Calculated properties

r²SCAN run on Na₄Au₂O (I4/mmm, tetragonal) finished: D_calc = 6.90 g/cm³, energy relative to the most stable decomposition products = 105 meV per atom, cohesive energy = 2.68 eV atom⁻¹, electronic DOS g(EF) = 0.12 per eV per atom
r²SCAN+U run on TaV₂O₆ (P1, triclinic) finished: max. atomic moment = 1.46 Bohr magnetons, magnetic polarization J = 0.00 T, energy of the lowest non-ferromagnetic order relative to the ferromagnetic state = -2 meV per magnetic atom
r²SCAN run on SrB₃C₃ (Pm3̄n, cubic) finished: magnetic moment = 0.00 Bohr magnetons per atom
GGA-PBEsol run on Ti6ReN4 (I4/mmm) finished: shear modulus = 138 GPa, elastic modulus = 350 GPa